DFT results

zinc-blende ZnS(110), with one H2S for each top Zn, a third of them split into SH and H, etch step *Zn + *SH + HCl(g) → *Zn-Cl + H2S(g) (HCl turning SH into H2S), 1.22 nm² cell; r2SCAN+rVV10 (remark: the reference surface relaxed to a lower form); Zn-Cl distance in the product between the atoms that were meant to bond: 4.48 angstrom